First-principles data

formula; method; remark; result
single Co adatom on free-standing pristine monolayer h-BN under 4% biaxial tensile strain; r2SCAN+rVV10; "not checked against measurements; assumes that the spin changes freely"; through-sheet diffusion barrier from where the atom lands 3.83 eV
one Cd atom on a substrate-free 1H-WS₂ single layer with an isolated S vacancy in the upper atomic plane of S; rev-vdW-DF2 on r2SCAN+rVV10 geometries; "not checked against measurements; assumes that the spin changes freely"; "penetration barrier from above, relative to the landing site 6.71 eV; crossing barrier from the lower face to the upper face, with the landed adatom as initial state 7.06 eV"
one Rh atom on a substrate-free 1H-MoSe₂ single layer with an isolated Se vacancy in the upper atomic plane of Se; HSE06+rVV10 on r2SCAN+rVV10 geometries; not checked against measurements; "penetration barrier from above, relative to the landing site 3.40 eV; crossing barrier from the lower face to the upper face, with the landed adatom as initial state 1.23 eV"
one Cs atom on a substrate-free 1H-WSe₂ single layer with an isolated Se vacancy in the upper atomic plane of Se; RPBE on r2SCAN+rVV10 geometries; not checked against measurements; "penetration barrier from above, relative to the landing site 10.67 eV; crossing barrier from the lower face to the upper face, with the landed adatom as initial state 10.27 eV"